First-principles data

| formula | symmetry | case | method | result |
|---|---|---|---|---|
| GdAtCl2 | C2/m | 155Gd Mössbauer spectrum | r2SCAN+rVV10 | Gd IS (vs. SmPd3 source) 0.52 mm/s; signed quadrupole coupling constant (QCC) of Gd -2.12 mm/s; EFG tensor eigenvalue V_zz for Gd -4.81 ×10²¹ V/m²; η_Q(Gd) 0.04 |
| AgB2Ba2O6 | C2/m | - | r2SCAN shifted to the HSE06 gap | direct absorption onset at α = 10 μm⁻¹ 2.06 eV; theoretical maximum power conversion efficiency of a 0.5 μm thick solar cell from direct absorption 20.6 % |
| Au3Ba6O | Cmc21 | - | DFT (r2SCAN) | Fermi-level density of states 0.80 per eV per atom |
| Ge3Ni12W | P4/mmm | - | DFT (r2SCAN) | interband imaginary permittivity ε″ at 0.5 eV 45; interband imaginary permittivity ε″ at 0.75 eV 48; interband imaginary permittivity ε″ at 1 eV 51; interband imaginary permittivity ε″ at 1.25 eV 59; interband imaginary permittivity ε″ at 1.5 eV 52; interband imaginary permittivity ε″ at 2 eV 28 |